hybrid DFT (HSE06) predicts that wurtzite-structure AlN containing 8.33 at.% calcium and 4.17 at.% tantalum relative to total cations (zero stress, one Al42Ca4Ta2N48 special quasirandom structure (SQS)) (remark: this method missed its lab check) has a calculated electronic band gap (counting any defect levels) of 3.83 eV.
r2SCAN+rVV10 predicts that cubic rocksalt (B1) Ga0.75Sc0.25N with 16.7% yttrium substitution on the cation sublattice (zero stress, one Ga28Sc12Y8N48 special quasirandom structure (SQS)) (remark: the same calculation in HSE06 missed its lab check) has a calculated electronic band gap (counting any defect levels) of 1.90 eV.
DFT (r2SCAN) gives Ce-doped polar orthorhombic HfO2 (Pca2₁) with Ce on 12.5% of cation sites ((111) growth plane, +2% biaxial strain, disorder represented by a single quasi-random Hf28Ce4O64 supercell) (remark: not checked against measurements) a calculated electronic band gap (counting any defect levels) of 2.18 eV.
HSE06 on r2SCAN+rVV10 geometries predicts that Sr2TiO4:Ba (Ruddlesden-Popper structure, 1 Ba in place of Sr per 4 f.u.) (P4mm, cell relaxed at zero pressure) (remark: not checked against measurements) has a calculated electronic band gap of 3.52 eV.
HSE06 on r2SCAN+rVV10 geometries gives wurtzite GaN with 8.33% Sc on the cation sublattice ((0001) layer, +1% biaxial strain, one quasi-random Ga44Sc4N48 structure, lowest polarization-inversion path found with no constraint on the path, 48 formula units) a calculated electronic band gap (at the transition state) of 3.10 eV.
HSE06 on r2SCAN+rVV10 geometries predicts that cubic rocksalt (B1) AlN with 4.17% lanthanum substitution on the cation sublattice (zero stress, one Al46La2N48 special quasirandom structure (SQS)) (remark: this method missed its lab check) has a calculated electronic band gap (counting any defect levels) of 5.20 eV.
DFT (LDA) gives In-doped wurtzite AlN (16.7% of cations replaced), dopants in full columns along [0001] (unstrained Al40In8N48 supercell) (remark: the same calculation in HSE06 missed its lab check) a calculated electronic band gap (counting any defect levels) of 3.12 eV.
HSE06 on r2SCAN+rVV10 geometries gives a (100) superlattice of rutile TiO2 and HfO2 (1 and 1 cation planes in turn, stress-free, space group Cmm2) (remark: not checked against measurements) a calculated electronic band gap of 4.24 eV.
r2SCAN+rVV10 predicts that zinc blende GaN with Zn on 12.5% of the cation sites and Zr on 12.5% of the cation sites (stress-free, one quasi-random Ga36Zn6Zr6N48 cell) (remark: the same calculation in HSE06 missed its lab check) has a calculated electronic band gap (counting any defect levels) of 1.84 eV.
r2SCAN+rVV10 predicts that wurtzite GaN with Be on 12.5% of the cation sites and Ti on 12.5% of the cation sites (stress-free, one quasi-random Ga36Be6Ti6N48 cell) (remark: the same calculation in HSE06 missed its lab check) has a calculated electronic band gap (counting any defect levels) of 1.87 eV.
DFT (PBEsol) predicts that magnesium and silicon co-doped GaN, hexagonal BN-like polymorph with planarity enforced, 4.17% and 4.17% of cation sites respectively (zero stress, one Ga44Mg2Si2N48 special quasirandom structure (SQS)) (remark: the same calculation in HSE06 missed its lab check) has a calculated electronic band gap (counting any defect levels) of 1.43 eV.
HSE06 on r2SCAN+rVV10 geometries predicts that ZrO2 (polar orthorhombic Pca2₁) doped with Ca on 3.12% of the cation sublattice and charge-balanced by vacancies on 1.56% of O sites (-2% biaxially strained (001) film, disorder represented by a single Zr31CaO63 SQS, concerted polarization flip, polar and spacer layers exchanging roles) has a calculated electronic band gap (at the transition state) of 5.24 eV.
optB86b-vdW gives monolayer GaSe-type GaTe on a polar monolayer of α-In2Se3 (1×1 on 1×1 cells, the polar layer strained to fit, the polar layer's dipole away from GaSe-type GaTe, which lies on its sixfold side) (remark: not checked against measurements) a calculated electronic band gap of 0.19 eV.
r2SCAN+rVV10 predicts that the 180° domain wall on (010) in polar orthorhombic (Pca21) Hf0.5Zr0.5O2 (with the tetragonal pattern reversed and the polar layers in register, which is locally Pbca, cations ordered in planes that alternate along c, at -3% biaxial strain across the polar axis) (remark: not checked against measurements) has a calculated electronic band gap (of a single domain, on the supercell's k-mesh) of 4.49 eV, a calculated electronic band gap (with the walls, on the supercell's k-mesh) of 4.47 eV, a VBM energy measured from the VBM of a single domain of -0.01 eV and a conduction band offset relative to a single domain of -0.03 eV.
HSE06 on r2SCAN+rVV10 geometries gives polar orthorhombic (Pca21) Hf0.5Zr0.5O2 ((001) film at 0% biaxial strain, one quasi-random Hf16Zr16O64 cell, uniform polarization reversal through the tetragonal structure) a calculated electronic band gap (at the transition state) of 6.08 eV.
HSE06 on r2SCAN+rVV10 geometries gives calcium and vanadium co-doped AlN, hexagonal BN-like polymorph with planarity enforced, 16.7% and 8.33% of cation sites respectively (zero stress, one Al36Ca8V4N48 special quasirandom structure (SQS)) (remark: this method missed its lab check) a calculated electronic band gap (counting any defect levels) of 0.95 eV.
r2SCAN+rVV10 predicts that the 180° domain wall on (11-20) in R3c LiTaO3 (the Y wall, at +1% biaxial strain across the polar axis) (remark: not checked against measurements) has a calculated electronic band gap (of a single domain, on the supercell's k-mesh) of 4.38 eV, a calculated electronic band gap (with the walls, on the supercell's k-mesh) of 4.06 eV, a VBM energy measured from the VBM of a single domain of 0.05 eV and a conduction band offset relative to a single domain of -0.27 eV.
hybrid DFT (HSE06) predicts that wurtzite-structure Al0.67Sc0.33N containing 4.17 at.% magnesium and 4.17 at.% hafnium relative to total cations (zero stress, one Al28Sc16Hf2Mg2N48 special quasirandom structure (SQS)) (remark: this method missed its lab check) has a calculated electronic band gap (counting any defect levels) of 4.28 eV.
HSE06 on r2SCAN+rVV10 geometries gives an antiparallel bilayer of MoSe2 in AbA BaB stacking (stacking written from the bottom layer up, anion sites capitalized) (remark: not checked against measurements) a calculated electronic band gap of 1.78 eV.
HSE06 on r2SCAN+rVV10 geometries predicts that sphalerite-type AlN with Zn and Zr occupying 25% and 25% of the cation sublattice, respectively (zero stress, one Al24Zn12Zr12N48 special quasirandom structure (SQS)) (remark: this method missed its lab check) has a calculated electronic band gap (counting any defect levels) of 2.35 eV.
HSE06 on r2SCAN+rVV10 geometries gives wurtzite AlN with Sc on 33.3% of the cation sites (stress-free, one quasi-random Al32Sc16N48 cell, lowest unconstrained path found for polarization reversal in 48 formula units) a calculated electronic band gap (at the transition state) of 4.05 eV.
hybrid DFT (HSE06) predicts that tetragonal ZrO2:Mg,Ta (P42/nmc, 3.12% Mg and 6.25% Ta relative to all cations) (zero stress, one Zr29Ta2MgO64 special quasirandom structure (SQS)) (remark: not checked against measurements) has a calculated electronic band gap (counting any defect levels) of 5.60 eV.
HSE06 on r2SCAN+rVV10 geometries gives polar orthorhombic (Pca21) HfO2 (clamped to the polar phase's (001) plane at 0% biaxial strain, in its own lowest orientation) (remark: not checked against measurements) a calculated electronic band gap of 6.14 eV.
HSE06 on r2SCAN+rVV10 geometries gives brookite TiO2 with 4 Al for Ti and 2 O vacancies in 16 formula units (lowest arrangement found, stress-free, space group P-1) (remark: not checked against measurements; the brookite cell's phonons weren't tested) a calculated electronic band gap of 4.22 eV.
HSE06 on r2SCAN+rVV10 geometries gives HfO2 (polar orthorhombic, No. 29) doped with In and Ta on 12.5% and 12.5% of the cation sites respectively (zero stress, single Hf24In4Ta4O64 SQS, homogeneous polarization switching via the tetragonal phase) (remark: the tetragonal structure is no minimum here, so the path may pass by others) a calculated electronic band gap (at the transition state) of 5.31 eV.
r2SCAN+rVV10 gives a CuInP2S6-type monolayer of CuInP2S6 (at +1% biaxial strain, relaxed from a polar start, dipole pointing up) (remark: not checked against measurements) a calculated electronic band gap of 1.99 eV.
HSE06 on r2SCAN+rVV10 geometries predicts that Ga-doped m-Hf0.5Zr0.5O2 (P21/c), 6.25 cat% Ga, with 1.56% compensating O vacancies (zero stress, one Hf15Zr15Ga2O63 special quasirandom structure (SQS)) (remark: not checked against measurements) has a calculated electronic band gap (counting any defect levels) of 5.35 eV.
HSE06 on r2SCAN+rVV10 geometries predicts that monoclinic (P21/c) Hf0.5Zr0.5O2 with Al on 6.25% of the cation sites and compensating vacancies on 1.56% of the O sites (clamped to the polar phase's (111) plane at +2% biaxial strain, in its own lowest orientation, one quasi-random Hf15Zr15Al2O63 cell) (remark: not checked against measurements) has a calculated electronic band gap (counting any defect levels) of 5.45 eV.
HSE06 on r2SCAN+rVV10 geometries predicts that Zn-substituted Pbca ZrO2 (antipolar orthorhombic), Zn/(all cations) = 9.38%, compensating O vacancy site fraction = 4.69% (zero stress, one Zr29Zn3O61 special quasirandom structure (SQS)) (remark: not checked against measurements) has a calculated electronic band gap (counting any defect levels) of 5.03 eV.
HSE06 on r2SCAN+rVV10 geometries gives HfO2 (polar orthorhombic, No. 29) doped with Ga and Ta on 12.5% and 12.5% of the cation sites respectively (cell relaxed to zero stress, single Hf24Ga4Ta4O64 SQS, lowest-energy polarization inversion path found with no imposed uniformity, 32 f.u.) (remark: the saddle is unconfirmed) a calculated electronic band gap (at the transition state) of 5.52 eV.
HSE06 on r2SCAN+rVV10 geometries gives layered hexagonal (held flat) AlN with Si on 6.25% of the cation sites and compensating vacancies on 2.08% of the cation sites (stress-free, one quasi-random Al44Si3N48 cell) (remark: this method missed its lab check) a calculated electronic band gap (counting any defect levels) of 4.54 eV.
DD-PBE0 on r2SCAN+rVV10 geometries gives Ca-substituted anatase TiO2 with 2 Ca on the Ti sublattice and 2 vacancies on the O sublattice per 8 f.u. (lowest-energy arrangement identified, zero stress, space group P-1) (remark: not checked against measurements; the anatase cell is probably only metastable; the anatase cell is partly reconstructed) a calculated electronic band gap of 4.99 eV.